Calculated properties

HSE06 hybrid DFT gives tetragonal Ta$_{2}$CrO$_{6}$ in P4$_{2}$/mnm a computed band gap of 0.98 eV. r2SCAN+rVV10 predicts that MgBi2 in Fd-3m has a density of 7.60 g/cm³, an energy above competing phases of 513 meV/atom, a cohesive energy of 1.96 eV/atom and a states at Fermi level of 0.91 per eV per atom. r2SCAN meta-GGA gives PaSc3Ru3 in R3m a shear modulus of 51 GPa and a Young's modulus of 136 GPa. r2SCAN+rVV10 predicts that a (111)-oriented surface of monoclinic Al$_{2}$La$_{2}$Ge$_{3}$ in C2/m has a work function of 2.93 eV. r2SCAN meta-GGA gives trigonal Ag$_{7}$Pt$_{5}$ in P-3m1 a ratio of the second-greatest to the greatest of the three principal plasma energies of 1, a share of sunlight that a flat surface absorbs of 29 %, a transmittance of daylight through a film 10 nm thick of 31 %, a plasmonic quality −ε1/ε2 at 633 nm of 0.74, a reflectance at 633 nm of 67 % and a contrast of the reflectance between polarisations at 633 nm of 0 points. r2SCAN+U gives BiMg2FeO6 in R3 a density of 6.06 g/cm³ and an energy above competing phases of 16 meV/atom. r2SCAN+U gives rhombohedral LaAl$_{3}$B$_{4}$O$_{12}$ in R32 a lattice thermal conductivity along a at 600 K by the Boltzmann equation in r2SCAN+U of 5.13 W/(m K), a lattice thermal conductivity along b at 600 K by the Boltzmann equation in r2SCAN+U of 5.13 W/(m K), a lattice thermal conductivity along c at 600 K by the Boltzmann equation in r2SCAN+U of 4.45 W/(m K), a lattice thermal conductivity in its best direction at 600 K by the Boltzmann equation in r2SCAN+U of 5.13 W/(m K), a free path beyond which half of the heat is carried at 600 K by the Boltzmann equation in r2SCAN+U of 8.9 nm and a mean lattice thermal conductivity with one isotope of each element at 600 K by the Boltzmann equation in r2SCAN+U of 4.94 W/(m K). r2SCAN+U with independent particles and r2SCAN+U's gap, where absorption reaches 1 per μm predicts that trirutile VTa$_{2}$O$_{6}$ has a photon energy at which absorption reaches 1 per μm of 1.07 eV.